monoclinic AgMgF5 [P2_1/m] was studied in DFT (r2SCAN), where its density equals 3.73 g/cm³, its energy above competing phases equals 74 meV/atom and its cohesive energy equals 3.52 eV/atom.
Within r2SCAN+D4, hexagonal P3NF6 [P6_3/m] is found to have a density of 2.30 g/cm³ and an energy above competing phases of 130 meV/atom.
Zr4TcB2As [P4/mbm] was studied in DFT (r2SCAN), where its density equals 7.15 g/cm³, its energy above competing phases equals 108 meV/atom, its cohesive energy equals 6.32 eV/atom and its states at Fermi level equals 0.12 per eV per atom.
Within r2SCAN+rVV10, orthorhombic MnFeTe2 [Pccm] is found to have a density of 5.60 g/cm³ and a cohesive energy of 3.64 eV/atom.
triclinic Pb8BeMn8O11(BO3)7 [P1] was studied in r2SCAN+U, where its density equals 6.45 g/cm³ and its energy above competing phases equals 12 meV/atom.
Within r2SCAN+U, FeInF6 [R-3] is found to have a density of 4.36 g/cm³ and an energy above competing phases of 7 meV/atom.
Within DFT (r2SCAN), LuIrBe [P63/mmc] is found to have a density of 12.55 g/cm³, an energy above competing phases of 30 meV/atom, a cohesive energy of 5.82 eV/atom and a states at Fermi level of 0.51 per eV per atom.
Within DFT (r2SCAN), tetragonal KMgSb [P4/nmm] is found to have a density of 3.21 g/cm³ and a cohesive energy of 2.45 eV/atom.